[r2SCAN meta-GGA] PbHg2O4 (C2/m, no. 12): ΔEf = -0.62 eV per atom
[r2SCAN meta-GGA] Nd5Co2O12 (C2/m): ΔEf = -2.77 eV per atom
[r2SCAN meta-GGA] Ti4NbGe3 (I4/mcm, no. 140): ΔEf = -0.68 eV per atom
[r2SCAN meta-GGA] Ir3Sn7 (Im-3m): ΔEf = -0.25 eV per atom